DFT results

At the DFT-LDA level, an I_Se center (site 1 of 2) in trigonal Sn3S2Se4 (No. 164) (1 in 16) shows a substitution energy E_sub of -0.43 eV. At the DFT (PBEsol) level, a Hg_Ga center (site 5 of 5) in triclinic GaVC2 (No. 1) (1 in 10) (remark: doubtful) shows a substitution energy E_sub of 2.79 eV. According to r2SCAN+SOC, Cl substituting for Te in ThGeTe (I4/mmm) (1 in 10) (remark: doubtful: it includes the strain energy of another functional's geometry) has a substitution energy E_sub of -0.90 eV. According to r2SCAN+D3(BJ), a Zn_In center in tetragonal YSc2InN4 (No. 119) (under -0.75% of biaxial strain in the (001) plane, 1 in 5) has a substitution energy E_sub of 1.29 eV. At the PET-MAD-S 1.6+D3(BJ) (machine-learned potential) level, Sn substituting for Ge (site 1 of 2) in Si5C2Ge3 (C2) (1 in 9) shows a substitution energy E_sub of 0.40 eV. According to DFT (PBE), a Ga_Hg center in wurtzite mercuric sulfide (No. 186) (1 in 18) has a substitution energy E_sub of -0.88 eV. At the DFT (PBEsol) level, a Si_In center (site 1 of 5) in trigonal In5BN4P2 (No. 156) (1 in 15) shows a substitution energy E_sub of -0.89 eV. At the DFT (r2SCAN) level, a Cl_S center (site 3 of 4) in trigonal HfSnS4 (No. 156) (1 in 16) (remark: doubtful: it includes the strain energy of another functional's geometry) shows a substitution energy E_sub of 0.07 eV. At the MACE-MPA-0 (machine-learned potential) level, an As_Ge center (site 5 of 15) in trigonal ordered Sn0.0625Ge0.9375 (No. 156) (1 in 45) shows a substitution energy E_sub of 0.05 eV. According to DFT (PBEsol), P substituting for Sb in Al2AsSb (P-4m2) (1 in 8) has a substitution energy E_sub of -0.92 eV. At the PET-OMat-S+D3(BJ) (machine-learned potential) level, a Hg_In center in orthorhombic ordered In0.25Ga0.75As (No. 38) (1 in 4) shows a substitution energy E_sub of 0.99 eV. According to DFT (PBE), a S_O center (site 1 of 3) in orthorhombic ordered Hf0.25Ti0.75O2 (No. 21) (1 in 24) (remark: doubtful: it includes the strain energy of another functional's geometry) has a substitution energy E_sub of 4.03 eV. At the DFT (PBE) level, a B_Ge center in orthorhombic BaHgGeSe4 (No. 40) (1 in 4) shows a substitution energy E_sub of 1.50 eV. At the DFT (PBE) level, a Nb_Ti center in trigonal TiO2 (titania) (No. 152) (1 in 9) (remark: doubtful: it includes the strain energy of another functional's geometry) shows a substitution energy E_sub of 2.13 eV. According to DFT (PBE), a Fe_Co center in rhombohedral CoPtSi4 (No. 166) (1 in 4) has a substitution energy E_sub of 0.30 eV. According to PBE+D3(BJ), an I_Se center (site 3 of 3) in hexagonal ordered WS0.5Se1.5 (No. 187) (1 in 18) has a substitution energy E_sub of 1.72 eV. According to r2SCAN+rVV10, a Sb_Bi center in trigonal BaMg2Bi2 (No. 164) (1 in 12) (remark: doubtful: it includes the strain energy of another functional's geometry) has a substitution energy E_sub of -0.44 eV. According to PET-OMAD-S (machine-learned potential), a Ga_Ge center in monoclinic PtPdGeSi (No. 11) (1 in 8) has a substitution energy E_sub of -0.43 eV. According to PET-OMat-S (machine-learned potential), a Se_As center in trigonal Ga3AsSb2 (No. 156) (1 in 4) has a substitution energy E_sub of -0.14 eV. At the DFT (PBEsol) level, an Al_In center in alpha-copper indium diselenide (1 in 8) shows a substitution energy E_sub of -0.66 eV. According to rev-vdW-DF2, a Ta_W center in hexagonal ordered W0.5Mo0.5Te2 (No. 187) (under -1.6% of biaxial strain in the (0001) plane, 1 in 4) has a substitution energy E_sub of -0.60 eV. According to DFT (PBEsol), a C_N center (next to 1 Hf, 3 Nb and 2 Ta) in monoclinic HfTaNb4N6 (No. 6) (1 in 12) has a substitution energy E_sub of 1.32 eV. According to PBEsol+D3, a Cd_Al center in rhombohedral ordered Ga0.5Al0.5P (No. 160) (1 in 7) (remark: doubtful: it includes the strain energy of another functional's geometry) has a substitution energy E_sub of 1.34 eV. At the PET-OMat-S+D3(BJ) (machine-learned potential) level, Te substituting for Cl in MgCl2 (P42/mnm) (under -1% of biaxial strain in the (001) plane, 1 in 16) shows a substitution energy E_sub of 3.93 eV. According to PBE+D3(BJ), a Sb_Nb center in hexagonal NbMoS4 (No. 187) (under +3% of biaxial strain in the (0001) plane, 1 in 4) has a substitution energy E_sub of 4.23 eV. At the DFT (r2SCAN) level, B substituting for N (site 1 of 2) in Hf5C2N3 (C2/m) (1 in 9) (remark: doubtful: it includes the strain energy of another functional's geometry) shows a substitution energy E_sub of 2.55 eV. At the DFT (r2SCAN) level, a Zn_In center in rhombohedral InF3 (indium(III) fluoride) (No. 167) (1 in 8) shows a substitution energy E_sub of 4.23 eV. At the SevenNet-l3i5 (machine-learned potential) level, Si substituting for Al (site 2 of 2) in Zn3Al2SnO8 (Cm) (1 in 4) shows a substitution energy E_sub of 1.99 eV. At the SevenNet-0+D3(BJ) (machine-learned potential) level, a Cd_Al center in rhombohedral ordered Sc0.8Al0.2N (No. 166) (1 in 4) shows a substitution energy E_sub of 4.42 eV. At the DFT-LDA level, a P_B center in orthorhombic Mo5B2Si (No. 69) (1 in 8) (remark: doubtful: it includes the strain energy of another functional's geometry) shows a substitution energy E_sub of 0.49 eV. At the DFT (PBE) level, a S_N center (next to 3 Al and 3 Sc) in trigonal YScAlN3 (No. 156) (1 in 12) shows a substitution energy E_sub of 0.87 eV. At the MACE-MPA-0 (machine-learned potential) level, N substituting for O (site 1 of 4) in LuScSi2O7 (C2) (1 in 21) shows a substitution energy E_sub of 4.90 eV.